We ran rVV10 on Bi3GaSe6 (space group R3m) and found that its lowest optical-branch frequency at the BZ center (negative for an imaginary mode) is -27.95 cm⁻¹. We ran mBEEF on TiHfCN (space group I4̄m2) and found that its DOS within ~0.2 eV of E_F is 0.283 states/eV per atom. When K₂CuIrH₆ (space group P3̄m1) (biaxially strained by +1% in the (0001) plane, cell otherwise fixed) is calculated with DFT (PBEsol), the E_strained − E_unstrained is 0.279 meV per atom and the ⟨σ_∥⟩ (tension positive) is 0.523 GPa. When MgAl₂Si₂ (space group P3̄m1) is calculated with DFT (PBEsol), the formation energy per atom is 0.0 eV per atom.